[GGA-PBE] GaNbC₂ (P3m1, trigonal): volume = 13.8 A^3/atom
[rigid-ion Morse (force field)] Sn₃SiO₈ (Cmmm, orthorhombic), at 15 GPa: volume = 10.4 A^3/atom
[GGA-PBEsol] CeNi2Ge2 (I4/mmm): volume = 16.1 A^3/atom
[PET-OMat-S (machine-learned potential)] Cs₂CoSe₂ (Ibam, orthorhombic), +1.6% biaxial strain in the (100) plane (remark: not the ground state): volume = 36.5 A^3/atom